Zr2ScFe3Pt6 in C2/m | PET-OMat-S (machine-learned potential) | volume 15.6 Å³ per atom